Q: What does r2SCAN+rVV10//rev-vdW-DF2 give for Al(CH3)3Cl(ads) → Al(CH3)3(ads) + Cl(ads) on CoAl(110) with mixed Al/Co termination (remark: the same calculation in rev-vdW-DF2 missed its lab check; the barrier may be too low, as DFT didn't follow the whole path; the slab's lower magnetic state isn't used)?
A: The Ea from the adsorbed reactant is 0.12 eV.

Q: What does r2SCAN+rVV10 give for an inhibitor layer of butyltrihydroxysilane (bound by Si(nBu)(OH)3 → SiC4H11O3* + ½ H2) on bare (0001) face of ruthenium (1.57 nm² cell) (remark: this method missed its lab check on layers' densities and losses)?
A: The saturation uptake per unit area, until sites run out or further molecules gain over 1.3 eV less than the first is 5.1 molecules per nm².

Q: What does scalar-relativistic r2SCAN give for the isolated neutral Sc–Cu diatomic system (lowest electronic state found, spin-unrestricted)?
A: The net number of unpaired electrons at 2 Å is 2 and the net number of unpaired electrons at 2.2 Å is 2.

Q: What does transition-state theory on optB88-vdW//r2SCAN+rVV10 (no better than guessing on published processes) give for the initial uptake of HfCl4 after the inhibitor pyridine (100 Pa; a layer with a one-molecule gap in each cell wherever it stays) on pair of bare Cu(111) and, as its reference, amorphous HfO2 with 6.7 OH/nm² (precursor at 10 Pa) (remark: r2SCAN+rVV10 missed its lab check on sticking probabilities; first steps on ideal surfaces, not a film's selectivity; one patch of a glass that a learned potential made; the limits are for a further step that takes 1 s or no time; this approach missed its lab check on selectivity; uptake on Cu(111) is rough; uptake on HfO2 may be too high)?
A: The lower estimate of log10 of the relative uptake rate, Cu(111) vs. HfO2, at T = 150 °C is -8.1, the lower estimate of log10 of the relative uptake rate, Cu(111) vs. HfO2, at T = 250 °C is -9.6, the lower estimate of log10 of the relative uptake rate, Cu(111) vs. HfO2, at T = 350 °C is -10.6, the upper bound of log_10(r_Cu(111)/r_HfO2), r = uptake rate, at 150 °C is 0.0, the upper bound of log_10(r_Cu(111)/r_HfO2), r = uptake rate, at 250 °C is 0.0 and the upper bound of log_10(r_Cu(111)/r_HfO2), r = uptake rate, at 350 °C is 0.0.